Calculated properties

[vdW-DF3-opt2] (101) CuAl5 surface (P4/mmm), 10.9 Å slab: calculated bandgap energy = 0.0 eV
[PBEsol+DMFT] ZrFeSb (P6_3mc): highest long-lived on-site d-electron moment in the paramagnetic (PM) phase = 1.071 μ_B, max. d-shell μ_inst = 1.967 μ_B, QP mass enhancement = 2.206
[DFT-HSE06] CaLaCuTe3 (Cmcm), neutral copper interstitial (Cu_i), supercell size: 36 atoms, reference: pure elements (remark: doubtful: it includes the strain energy of another functional's geometry): energy of formation = 1.1 eV
[PET-OMAD-S (machine-learned potential)] RuGeSi (P4/nmm): atomic volume = 15 Å3/atom
[DFT-PBEsol] InGa4As5 (I-4m2): E_f = -0.3 eV per atom
[DFT-r2SCAN] Hf3TiS7Se (Cm): calculated widest DOS gap near the Fermi level EF = 0.682 eV, calculated ε(lowest unoccupied) − ε(highest occupied) = 0.682 eV
[DFT-HSE06] TaRh7 (Fm-3m), ruthenium at the rhodium position (Ru_Rh) (next to 12 Rh), 1-in-28 replacement (remark: doubtful: it includes the strain energy of another functional's geometry): substitutional energy = -0.2 eV
[DFT-HSE06] (010) Ba2CaIn2Sb4 surface (C2/m), 7.7 Å slab: work function Φ = 3.6 eV
[DFT-PBEsol] TiTa4W5 (P4/mmm), (110) surface, 9.0 Å film: calculated bandgap energy = 0.0 eV
[r2SCAN+D3(BJ)] ilmenite cadmium metastannate, silver at the tin position (Ag_Sn), doped with 12.5% silver: calculated widest DOS gap near the Fermi level EF = 0.865 eV, calculated ε(lowest unoccupied) − ε(highest occupied) = 0.000 eV; vs expt.: undoped CdSnO3 (ilmenite, R-3): band gap 3.07 eV
[MACE-MPA-0 (machine-learned potential)] V6Pd3Ni2Ag (C2/m): G_Hill = 76.16 GPa, modulus of elasticity (Hill average) = 200.9 GPa, highest zone-center phonon frequency of the computed cell = 257.9 1/cm, mixing enthalpy with respect to P4/mmm V2PdAg and P4/mmm V2PdNi = 15.19 meV per atom, ν_VRH = 0.319, speed of sound (longitudinal, polycrystalline) = 5.782 km s⁻¹
[PBEsol+DMFT] CaTi2O4 (Cmcm): highest long-lived on-site d-electron moment in the paramagnetic (PM) phase = 0.217 μ_B, max. d-shell μ_inst = 1.335 μ_B
[DFT (LDA)] TaMoS3Se (Pmc2_1), atomically thin sheet, number of layers: 2 (remark: doubtful): work function Φ = 6.2 eV
[DFT-r2SCAN] (11-20) BaAu3Si surface (R3m), 16.9 Å slab (remark: doubtful: the cells may differ in a second way, such as a distortion that only some of them made, so their differences needn't come from the stated change): γ_surf = 0.8 J/m²
[DFT-PBEsol] (100) YPt2Cu2 surface (I4/mmm), 7.5 Å slab: calculated bandgap energy = 0.0 eV
[DFT-r2SCAN] CoPdNi14 (Amm2), neutral Ni vacancy (site 3 of 7), 48-atom cell (remark: doubtful): total spin magnetic moment of the cell = 37.02 μ_B
[DFT-r2SCAN] BaSr2Pd (Cmcm), Na substituting for Sr, 1 in 12: cell length a = 4.350 Å, lattice parameter b = 14.35 Å, unit cell dimension c = 10.58 Å, average distance from the dopant site to its 2 nearest neighbors = 3.362 Å, volumetric strain based on volume per atom = -1.533 %
[DFT-PBEsol] ErTl (Pm-3m), lead at the thallium position (Pb_Tl), 1-in-16 replacement (remark: doubtful: the cells may be in different spin or electronic states, so their differences needn't come from the stated change): near-Fermi-level density of states (DOS, window half-width ≈ 0.4 eV) = 3.053 states/eV per atom, spin polarisation of the electronic states near the Fermi level = 11.69 %, total spin magnetic moment of the cell = 0.399 μ_B
[HISS] PtSeTe (C2/m), antimony at the tellurium position (Sb_Te), 1-in-12 replacement: near-Fermi-level density of states (DOS, window half-width ≈ 0.4 eV) = 0.184 states/eV per atom
[HSE06+D3] Hf2ZrS4Te2 (C2/m), atomically thin sheet, number of layers: 2: calculated bandgap energy = 0.5 eV
[SevenNet-0 (machine-learned potential)] ZnGa3Al12 (P4/mmm), neutral aluminum-site vacancy (V_Al) (site 1 of 5), supercell size: 32 atoms, reference: pure elements: energy of formation = 0.5 eV
[HISS] thortveitite-type indium disilicate, titanium at the indium position (Ti_In), 1-in-8 replacement (remark: doubtful): calculated widest DOS gap near the Fermi level EF = 3.744 eV
[DFT-r2SCAN] (100) BaIrGe surface (P4/nmm), 4.2 Å slab: calculated bandgap energy = 0.0 eV
[DFT-r2SCAN] (100) Ca2PdH4 surface (I4/mmm), 5.3 Å slab: height difference between the highest and lowest nuclei in the film = 4.361 Å, minimum atomic pair distance r_min = 1.643 Å